Computed values

- (211) MnCu2Ag surface (space group Fm-3m): r2SCAN surface energy 1.44 J/m2
- (011) PbGa2GeS6 surface (space group Fdd2): r²SCAN+rVV10 surface energy 0.39 J/m2
- (10-1) MnRh4Sn6 surface (space group I-42m): r2SCAN surface energy 1.09 J/m2
- (110) Li3CuV4O12 surface (space group C2): r2SCAN surface energy 0.45 J/m2